DFT results

| Compound | Case | Theory | Remark | Segregation energy relative to a substitutional site in bulk Cu (negative = favorable segregation) [eV] |
|---|---|---|---|---|
| Ru segregant at the Σ11 (332)[1-10] STGB in fcc Cu | on the most open Cu site of the GB, 1 solute/1.20 nm² | r2SCAN meta-GGA | this method missed its lab check | -0.06 |